Calculated properties

## vanadium disilicide(101̄0) (space group P6₂22, No. 180), outer planes as cut: Si2/Si/V2/Si at depths of 0.0/0.6/1.3/2.0 Å
rev-vdW-DF2 results
remark: not checked against measurements
E_vac − EF: 4.56 eV
measured: VSi2 (P6222): work function 3.2 eV (298 K)

## Cu(100) with W on 1/4 of the lattice sites of the first layer
r2SCAN+rVV10 results
remark: the added element's arrangement is assumed
E_vac − EF: 4.69 eV